First-principles data

crystal  symmetry  method  remark  enthalpy of mixing ΔH_mix from the Cmc21 end members KTlSe3 and KGaSe3 [meV/atom]
K2TlGaSe6  Cm  r2SCAN meta-GGA  doubtful: the cell and its end members may not have kept one structure  81.48